Q: What does r2SCAN+rVV10 give for GaMe3 adsorbed on bare monoclinic ZrO2(001) (0.93 intact molecules per nm²) (remark: the surface is metastable, as it has a lower form)?
A: The surface distortion energy is 0.53 eV, the distortion energy of the adsorbate, E_dist,ads is 0.84 eV, the interaction energy (E_int) of the distorted fragments, adsorbate and surface is -2.98 eV and the adsorption energy contribution from nonlocal vdW correlation is -0.46 eV.

Q: What does r2SCAN+rVV10 give for CoCp(CO)2 adsorbed on Si(110), with one H on each top Si atom (0.80 intact molecules per nm²)?
A: The surface distortion energy is 0.00 eV, the distortion energy of the adsorbate, E_dist,ads is 0.00 eV, the interaction energy (E_int) of the distorted fragments, adsorbate and surface is -0.41 eV and the adsorption energy contribution from nonlocal vdW correlation is -0.30 eV.